Computed values

1. α-Sr$_{2}$CrO$_{4}$ (001) surface: r2SCAN meta-GGA work function Φ 3.0 eV
2. orthorhombic Pd$_{9}$Si$_{2}$ (001) surface (Pnma): r2SCAN meta-GGA work function Φ 4.6 eV
3. cubic MgTi$_{4}$O$_{8}$ (100) surface (F$\bar{4}$3m): r2SCAN meta-GGA work function Φ 3.2 eV
4. orthorhombic LuNiC$_{2}$ (100) surface (Amm2), NM calculation: r2SCAN meta-GGA work function Φ 3.4 eV